{"compound": "Pd3 V1", "space_group": "Pm-3m, #221", "method": "DFT-r2SCAN", "ρ [g cm⁻³]": 10.55, "energy relative to competing phases [meV atom⁻¹]": -6, "cohesion energy [eV per atom]": 4.52, "total DOS at the Fermi energy [per eV per atom]": 0.86}
{"compound": "Ba24 O36 Ru1 Zr5", "space_group": "P-3, #147", "system": "(10-10) surface plane", "method": "DFT-r2SCAN", "surface energy σ [J m-2]": 0.77}
{"compound": "Cu1 Ir1 Y1", "space_group": "Imma, #74", "system": "(0 1 3) surface plane", "method": "r2SCAN+rVV10", "surface energy σ [J m-2]": 1.90}
{"compound": "As2 In2 Sr1", "space_group": "P63/mmc, #194", "method": "r2SCAN+rVV10", "ρ [g cm⁻³]": 5.52, "energy relative to competing phases [meV atom⁻¹]": -61, "cohesion energy [eV per atom]": 3.47}
{"compound": "Cu5O2(AsO4)2", "space_group": "P-1", "system": "(111) surface", "method": "DFT-r2SCAN", "surface energy σ [J m-2]": 0.57}
{"compound": "Nb16 O32 Sn1 Sr7", "space_group": "Cm, #8", "method": "r2SCANh", "atomic volume [Å³/atom]": 13.3}
{"compound": "Ag7 Cd16 Ga8 In1 S32", "space_group": "Cm, #8", "system": "(1 1 0) surface plane", "method": "DFT-r2SCAN", "surface energy σ [J m-2]": 0.31}
{"compound": "Ga9 Lu3 Pd2", "space_group": "Immm, #71", "method": "DFT-PBEsol", "atomic volume [Å³/atom]": 17.1}